| Formula | Symmetry | Case | Functional | Remark | Mean Fermi velocity [×10⁵ m/s] |
|---|---|---|---|---|---|
| La4B2CI5 | C2/m, monoclinic | r2SCAN-relaxed structure, b < c < a | HSE06 | without dispersion, so weakly bound layers or chains may lie too far apart | 6.37 |
| B2 LuMg | - | r2SCAN-relaxed structure | PBEsol | - | 4.63 |